Simulation summary

ZnAuGe2 (space group Pmn21), (100) surface, 4.0 Å film
functional: DFT-PBE
average distance from each atom to its closest neighbor: 2.565 angstrom
film thickness (nucleus to nucleus): 3.027 angstrom
minimum atomic pair distance r_min: 2.558 angstrom

SrCd₂PSb (space group No. 156), (112̄0) surface, thickness t = 4.5 Å
functional: DFT-PBEsol
E_vac − E_VBM: 4.42 eV

NbMoSe₄ (niobium molybdenum selenide) (space group No. 187), neutral Mo_Nb center, periodic cell with 24 atoms
functional: PBE+D3(BJ)
remark: doubtful
density of electronic states g(E) within roughly 0.4 eV on either side of the Fermi level: 0.312 states/eV per atom

NaNCO (space group R3m), (11-20) surface, 6.9 Å film
functional: HSE06@PBE
E_vac − E_VBM: 7.18 eV